First-principles data

Crystal, Space group, System, Method, Remark, Result
Rb5LiO2Te, P4/mmm, Ni on Li's site, r2SCAN+rVV10 with HSE06 band edges, "further charges may be stable; Its formation energy is below zero at every Fermi level, so either the crystal takes up this defect in bulk, or a competing phase that would limit it isn't listed", transition level below conduction band (+1/0) 0.53 eV
SrWON2, Pca2_1, -, r2SCAN meta-GGA, -, rms displacement along one axis at 0 K (Sr) 0.040 Å; rms displacement along one axis at 0 K (W) 0.026 Å; rms displacement along one axis at 0 K (O) 0.059 Å; rms displacement along one axis at 0 K (N) 0.056 Å